Computed values

Calculations on a neutral Y vacancy in NaCl-type YSb (32-atom cell) with GGA-PBEsol yield a mean outward relaxation of the nearest neighbours around the defect of -0.045 Å and a greatest distance moved by any host atom of 0.045 Å.
Calculations on a neutral Ga vacancy in Ga2Te5 (I4/m, #87) (28-atom cell) with r²SCAN yield a mean outward relaxation of the nearest neighbours around the defect of 0.071 Å and a greatest distance moved by any host atom of 0.229 Å.
Calculations on a neutral N vacancy (next to 1 Mo and 3 W) in WMoN2 (P3m1, #156) (36-atom cell) with LDA yield a mean outward relaxation of the nearest neighbours around the defect of -0.114 Å and a greatest distance moved by any host atom of 0.215 Å.
With r²SCAN, we obtain for a neutral N vacancy in ZrNbCN (P4/mmm, #123) (32-atom cell) a mean outward relaxation of the nearest neighbours around the defect of 0.052 Å and a greatest distance moved by any host atom of 0.071 Å.
Calculations on a neutral Mg-on-Si antisite defect in Mg4SiGe (P4/mmm, #123) (24-atom cell) with GGA-PBE yield a mean outward relaxation of the nearest neighbours around the defect of 0.082 Å and a greatest distance moved by any host atom of 0.082 Å.
Calculations on a neutral S-on-Mo antisite (next to 3 S and 3 Se) in Mo2SSe3 (P3m1) (under -1% of biaxial strain in the (0001) plane, 24-atom cell) with PBE+D3(BJ) yield a mean outward relaxation of the nearest neighbours around the defect of 0.083 Å and a greatest distance moved by any host atom of 0.126 Å.
With GGA-PBEsol, we obtain for a neutral Al vacancy (14-fold site) in Ru2CoAl3 (Cmmm, #65) (24-atom cell) a mean outward relaxation of the nearest neighbours around the defect of -0.027 Å and a greatest distance moved by any host atom of 0.116 Å.
With GGA-PBEsol, we obtain for a neutral Bi vacancy (next to 2 Se and 4 Te) in a sheet of Bi4SeTe5 (20-atom cell) (remark: doubtful: the cell, or its vacuum, may be too small for this result) a mean outward relaxation of the nearest neighbours around the defect of 0.145 Å and a greatest distance moved by any host atom of 0.875 Å.
With GGA-PBEsol, we obtain for a neutral P vacancy (site 2 of 2) in Ag2Ti3TeP6O24 (R3, #146) (36-atom cell) a mean outward relaxation of the nearest neighbours around the defect of 0.369 Å and a greatest distance moved by any host atom of 0.868 Å.
Calculations on a neutral S-on-Se antisite defect in Pb2SSe (Pmm2, #25) (32-atom cell) with GGA-PBEsol yield a mean outward relaxation of the nearest neighbours around the defect of -0.045 Å and a greatest distance moved by any host atom of 0.063 Å.
Calculations on a neutral Ti vacancy in TiNbN2 (P-6m2, #187) (36-atom cell) with GGA-PBE yield a mean outward relaxation of the nearest neighbours around the defect of 0.093 Å and a greatest distance moved by any host atom of 0.102 Å.
With GGA-PBE, we obtain for a neutral Zn vacancy in MgZnSe2 (P3m1, #156) (36-atom cell) a mean outward relaxation of the nearest neighbours around the defect of 0.059 Å and a greatest distance moved by any host atom of 0.186 Å.
Calculations on a neutral Cd-on-Zn antisite defect (site 2 of 3) in CdZn3O4 (P3m1, #156) (32-atom cell) with GGA-PBEsol yield a mean outward relaxation of the nearest neighbours around the defect of 0.169 Å and a greatest distance moved by any host atom of 0.201 Å.
Calculations on a neutral Mg vacancy (6-fold site) in Mg3Al2N4 (C2/c, #15) (36-atom cell) with GGA-PBEsol yield a mean outward relaxation of the nearest neighbours around the defect of -0.339 Å and a greatest distance moved by any host atom of 2.214 Å.
With GGA-PBE, we obtain for a neutral I vacancy in BiSI (Pnma) (24-atom cell) a mean outward relaxation of the nearest neighbours around the defect of -0.076 Å and a greatest distance moved by any host atom of 0.167 Å.
Calculations on a neutral Al vacancy (next to 8 Al, 1 Nb and 3 Ti) in TiNbAl6 (C2/m, #12) (24-atom cell) with r²SCAN yield a mean outward relaxation of the nearest neighbours around the defect of -0.032 Å and a greatest distance moved by any host atom of 0.101 Å.
With GGA-PBEsol, we obtain for a neutral As vacancy in GaAlNAs (P3m1, #156) (36-atom cell) a mean outward relaxation of the nearest neighbours around the defect of -0.195 Å and a greatest distance moved by any host atom of 0.438 Å.
With GGA-PBEsol, we obtain for a neutral F vacancy in CoF2 (P42/mnm) (24-atom cell) a mean outward relaxation of the nearest neighbours around the defect of -0.125 Å and a greatest distance moved by any host atom of 0.143 Å.
With GGA-PBE, we obtain for a neutral S vacancy (next to 4 Cd) in MgCd5S3Te3 (Pm) (24-atom cell) a mean outward relaxation of the nearest neighbours around the defect of -0.110 Å and a greatest distance moved by any host atom of 0.758 Å.
Calculations on a neutral Fe-on-Co antisite defect in CoFe (Pm-3m, #221) (32-atom cell) with GGA-PBEsol yield a mean outward relaxation of the nearest neighbours around the defect of -0.002 Å and a greatest distance moved by any host atom of 0.005 Å.
Calculations on a neutral Ag vacancy in Ag (Fm-3m) (27-atom cell) with GGA-PBE yield a mean outward relaxation of the nearest neighbours around the defect of -0.033 Å and a greatest distance moved by any host atom of 0.033 Å.
Calculations on a neutral Ba vacancy in cubic BaSnO3 (Pm-3m, #221) (35-atom cell) with GGA-PBEsol yield a mean outward relaxation of the nearest neighbours around the defect of 0.123 Å and a greatest distance moved by any host atom of 0.141 Å.
Calculations on a neutral Mg vacancy (site 7 of 7) in Mg14HfSn (Amm2) (32-atom cell) with GGA-PBE yield a mean outward relaxation of the nearest neighbours around the defect of -0.018 Å and a greatest distance moved by any host atom of 0.104 Å.
Calculations on a neutral Ba vacancy in Li4BaP2 (I41/amd, #141) (28-atom cell) with GGA-PBEsol yield a mean outward relaxation of the nearest neighbours around the defect of 0.007 Å and a greatest distance moved by any host atom of 0.287 Å.
Calculations on a neutral C vacancy (next to 4 Hf and 2 Nb) in HfNbC2 (P4/mmm) (32-atom cell) with GGA-PBEsol yield a mean outward relaxation of the nearest neighbours around the defect of 0.079 Å and a greatest distance moved by any host atom of 0.136 Å.
Calculations on a neutral As-on-P antisite defect (site 1 of 3) in Nb2AsP (Cm, #8) (36-atom cell) with GGA-PBE yield a mean outward relaxation of the nearest neighbours around the defect of 0.048 Å and a greatest distance moved by any host atom of 0.052 Å.
With GGA-PBE, we obtain for a neutral vacancy in fcc Ir (Fm-3m, #225) (27-atom cell) a mean outward relaxation of the nearest neighbours around the defect of -0.031 Å and a greatest distance moved by any host atom of 0.031 Å.
With GGA-PBE, we obtain for a neutral Al vacancy (site 2 of 3) in Al3BP4 (Cm, #8) (32-atom cell) (remark: doubtful: the cell, or its vacuum, may be too small for this result) a mean outward relaxation of the nearest neighbours around the defect of 0.172 Å and a greatest distance moved by any host atom of 0.749 Å.
Calculations on a neutral Cs vacancy in CsLuS2 (P63/mmc, #194) (32-atom cell) with GGA-PBEsol yield a mean outward relaxation of the nearest neighbours around the defect of 0.033 Å and a greatest distance moved by any host atom of 0.038 Å.
Calculations on a neutral Mg-on-Zn antisite defect (site 1 of 3) in Mg2CdZn3S6 (P3m1, #156) (36-atom cell) with LDA yield a mean outward relaxation of the nearest neighbours around the defect of 0.093 Å and a greatest distance moved by any host atom of 0.103 Å.
With GGA-PBEsol, we obtain for a neutral As vacancy (4-fold site) in Zn4ZrP2As2 (P4/mmm, #123) (36-atom cell) a mean outward relaxation of the nearest neighbours around the defect of 0.206 Å and a greatest distance moved by any host atom of 0.317 Å.
Calculations on a neutral Si-on-Mg antisite defect in MgZnSiO4 (Imma, #74) (28-atom cell) with r²SCAN yield a mean outward relaxation of the nearest neighbours around the defect of 0.014 Å and a greatest distance moved by any host atom of 0.407 Å.